C12H16N2O4 (P-1)
functional: r2SCAN+rVV10
electrons per atom (filled shells, C 2p): 2.8
band centre from the valence band top (filled shells, C 2p): -5.18 eV
electrons per atom (filled shells, H 1s): 0.7
band centre from the valence band top (filled shells, H 1s): -5.47 eV
electrons per atom (filled shells, O 2p): 4.4
band centre from the valence band top (filled shells, O 2p): -4.09 eV

Ba4CuGa4 (P4_2/nmc, tetragonal)
functional: r2SCAN meta-GGA
electrons per atom (filled shells, Ba 5p): 5.9
band centre from the Fermi level (filled shells, Ba 5p): -14.27 eV
electrons per atom (filled shells, Cu 3d): 9.8
band centre from the Fermi level (filled shells, Cu 3d): -3.39 eV
electrons per atom (filled shells, Ga 4s): 1.4
band centre from the Fermi level (filled shells, Ga 4s): -5.70 eV

Mg8In3Ga2 (Cmmm)
functional: r2SCAN meta-GGA
electrons per atom (filled shells, Ga 4p): 3.9
band centre from the Fermi level (filled shells, Ga 4p): -2.10 eV

NbVAs (Pnma, orthorhombic)
functional: r2SCAN meta-GGA
electrons per atom (filled shells, As 4p): 3.6
band centre from the Fermi level (filled shells, As 4p): -5.24 eV